crystal & space group & system & method & remark & result \\
\hline
clean Co(0001) & - & reaction SiH4 → SiH3* + H* (dissociative adsorption), in-plane supercell area 0.84 nm² & RPBE//r2SCAN+rVV10 & not checked against measurements & adsorption energy before reaction (negative if bound) -1.03 eV; reaction energy (from the separated reactants to the product) -1.19 eV; reaction energy (from the separated reactants to the product, at the best site found) -1.26 eV \\
defective α-AlF$_3$(01$\bar{1}$2) surface with one AlF$_3$ added as an ad-unit & - & ligand transfer F* + Al(CH3)3 → CH3* + AlF(CH3)2, which hands CH3 to the added Al atom (originally bonded to 5 F; already with 2 CH3 in place of as many F), 1.92 nm² slab cell & rev-vdW-DF2//r2SCAN+rVV10 & r2SCAN+rVV10 missed its lab check on barriers; a lower path may exist; other bonds change too; the saddle may be that of another motion & activation barrier (from the adsorbed state) 1.76 eV; transition-state energy (relative to the separated reactants) 0.08 eV; reverse barrier (from the adsorbed products) 0.99 eV \\
monoclinic HfO$_2$ & - & Lu substitutional on Hf next to a Ti substitutional on Hf (LuHf–TiHf), charge +2, spin 3/2, about C1 symmetry, nucleus: Ti with 7 O at 1.83 to 2.21 Å, part of the defect, 2.12 Å from the atom with the most spin & HSE06 & transition-metal guests' couplings missed their lab check; much of the isotropic part may be the PAW potential's error; the orbital term is left out, and may be large & principal ⁴⁷Ti hyperfine value (smallest in size) 1.88 MHz; principal ⁴⁷Ti hyperfine value (middle in size) 2.01 MHz; principal ⁴⁷Ti hyperfine value (largest in size) 2.09 MHz; core-polarization part of the isotropic ⁴⁷Ti hyperfine coupling -0.99 MHz \\
monoclinic ZrO$_2$ & - & Hf substitutional on Zr next to a Nb substitutional on Zr (HfZr–NbZr), charge -1, spin 1, about C1 symmetry, nucleus: O with 2 Zr at 2.14 to 2.23 Å, 1 Hf at 2.19 Å and 1 Nb at 2.23 Å, 2.23 Å from the atom with the most spin & r2SCAN on HSE06 geometries & - & quadrupole coupling eQVzz/h of ¹⁷O -0.79 MHz; net spin on the atom (in its Voronoi cell) 0.060 electrons \\
HfO$_2$/SiO$_2$ on strained Si$_{0.75}$Ge$_{0.25}$(001) with the in-plane lattice constant of Si & - & O atom (bonded to 2 Si at 1.61 to 1.65 Å with an angle of 138°; 4.7 Å from the defect's centre; 1.0 Å into the amorphous SiO2 from the Si0.75Ge0.25/SiO2 interface at the channel's upper face) at an O vacancy with added 2 F (charge 0; 0.2 Å into the Si0.75Ge0.25 from the Si0.75Ge0.25/SiO2 interface at the channel's upper face) in a stack & r2SCAN ΔSCF on HSE06 geometries & atoms' shifts narrowly missed their lab check; one small model of the interface; the alloy is an ordered stand-in & core-level O 1s binding-energy shift (relative to the mean line inside the amorphous SiO2 on the channel's upper face without the defect) -0.85 eV \\
amorphous indium gallium oxide with an atomic In:Ga ratio of 1:2 & - & Ga atom (with a share of the trapped electrons; neighbours O at 1.85, 1.86 and 2.00 Å; nearest metal In at 2.79 Å; 1.47 Å from the defect) at an O vacancy (charge 0; the missing O was bonded to 2 In and 1 Ga; nearest metals Ga at 1.5 Å, In at 1.8 Å, In at 2.3 Å, Ga at 3.4 Å and Ga at 3.4 Å) & LAK on r2SCAN geometries & such values missed their lab check; a learned potential made the glass & quadrupole coupling C_Q of ⁷¹Ga 20.3 MHz; field-gradient asymmetry η 0.55 \\
β-Si$_3$N$_4$(0001) (NH$_2$: 6.0 nm⁻², NH: 6.0 nm⁻²) & - & etch step (*N)2ZrF2 + HCl(g) → (*N)ZrClF2 + *NH (HCl breaking the Zr-N back bond; once the site has reacted with 1 HF; Zr in place of the reacting Si atom; the site also has a dative bond to *NH; the site also has a dative bond to *NH2), A$_{cell}$ = 1.50 nm² & HSE06-D3(BJ)//r2SCAN+rVV10 & not checked against measurements; a proton is already shared or passed in the adsorbed state & adsorption energy before reaction (negative if bound) -1.22 eV \\
ZrB$_2$ & No. 191 & Hf substitutional on Zr (HfZr) & optB86b-vdW on r2SCAN geometries & not checked against measurements; may not be converged with the cell's size & solution energy (against bulk Hf and bulk Zr) 0.04 eV \\
aqueous HF etching of the Si–O bond of Si(OH)$_3$-OC$_2$H$_5$ (cluster model of deposited SiO$_2$) & - & 3 extra explicit H2O, [etchant] = 1 M, associative pathway & ωB97M-V/SMD//B3LYP-D4 & this method missed its lab check & electronic energy of the reactant complex relative to the separated reactants -39.6 kJ/mol; electronic energy of the first transition state relative to the separated reactants (Si-F forms) -3.6 kJ/mol; electronic energy of the first intermediate relative to the separated reactants (adduct) -28.6 kJ/mol; electronic energy of the second transition state relative to the separated reactants (2 H transfers) -23.5 kJ/mol; electronic energy of the second intermediate relative to the separated reactants (adduct) -54.6 kJ/mol; electronic energy of the third transition state relative to the separated reactants (Si-O breaks) -49.7 kJ/mol \\
sulfur ingress at the (111) face of palladium & - & sulfur at 1.7 atoms per nm², moving from its lowest energy minimum at depths up to 2.15 Å to its lowest at depths of 2.15 to 4.3 Å & RPBE on rescaled rev-vdW-DF2 geometries & not checked against measurements; a host atom moved far off its site; the saddle leads to a state with a displaced host atom & overall barrier (without zero-point energy) 1.35 eV \\
amorphous In-Ga-Zn oxide (In:Ga:Zn = 3:1:1) & - & O atom (bonded to 3 In and 1 Ga; 3.66 Å from the defect) (the lower in coupling of 2 such) at an O vacancy (charge +2; the missing O was bonded to 4 In; nearest metals In at 2.2 Å, In at 2.6 Å, In at 2.7 Å, In at 3.1 Å and In at 3.6 Å) & r2SCAN & such values missed their lab check; a learned potential made the glass & quadrupole coupling C_Q of ¹⁷O -2.36 MHz; field-gradient asymmetry η 0.39 \\
amorphous In-Ga-Zn oxide (In:Ga:Zn = 4:1:1) & - & metal atom (of those within 4 Å) whose 1s level changes most at an O vacancy (charge +2) & LAK on r2SCAN geometries & such values missed their lab check; a learned potential made the glass; some sites include a lasting rearrangement of the glass & size of the quadrupole coupling C_Q of ⁶⁷Zn (mean over 7 sites where that is Zn) 33.1 MHz; size of the quadrupole coupling C_Q of ⁶⁷Zn (lowest of 7 sites where that is Zn) 17.6 MHz; size of the quadrupole coupling C_Q of ⁶⁷Zn (highest of 7 sites where that is Zn) 53.2 MHz; scatter (1σ) of the size of the quadrupole coupling C_Q of ⁶⁷Zn (over 7 sites where that is Zn) 14.2 MHz \\